LaNiGa2 (Cmmm)
functional: DFT-r2SCAN
mean Bader basin volume (La): 22.4 Å³
mean Bader basin volume (Ni): 16.0 Å³
mean Bader basin volume (Ga): 20.3 Å³

rhombohedral Cd₃CaBr₈ (R3̄m, #166)
functional: r2SCAN+rVV10
mean Bader basin volume (Ca): 13.4 Å³
mean Bader basin volume (Cd): 17.0 Å³
mean Bader basin volume (Br): 36.1 Å³

cubic NbTi₃N₄ (Pm3̄m, #221)
functional: DFT-r2SCAN
mean Bader basin volume (Ti): 7.9 Å³
mean Bader basin volume (Nb): 10.3 Å³
mean Bader basin volume (N): 11.2 Å³

orthorhombic Ga₂ZnMg₃Y₂Gd (Amm2, #38)
functional: DFT-r2SCAN
mean Bader basin volume (Gd): 21.1 Å³
mean Bader basin volume (Y): 18.4 Å³
mean Bader basin volume (Mg): 8.6 Å³
mean Bader basin volume (Zn): 42.8 Å³
mean Bader basin volume (Ga): 38.5 Å³

monoclinic TaCsCl₆ (C2/c, #15)
functional: r2SCAN+rVV10
mean Bader basin volume (Cs): 35.8 Å³
mean Bader basin volume (Ta): 10.7 Å³
mean Bader basin volume (Cl): 29.8 Å³

tetragonal Sn₂CsCl₅ (I4/mcm, #140)
functional: r2SCAN+rVV10
mean Bader basin volume (Cs): 36.0 Å³
mean Bader basin volume (Sn): 22.3 Å³
mean Bader basin volume (Cl): 31.3 Å³

tetragonal SnAu₂Pd₉ (P4/mmm, #123)
functional: DFT-r2SCAN
mean Bader basin volume (Pd): 15.4 Å³
mean Bader basin volume (Au): 17.4 Å³
mean Bader basin volume (Sn): 14.9 Å³

Y11In9Ga4 (Cmmm)
functional: DFT-r2SCAN
mean Bader basin volume (Y): 18.2 Å³
mean Bader basin volume (In): 32.8 Å³
mean Bader basin volume (Ga): 26.5 Å³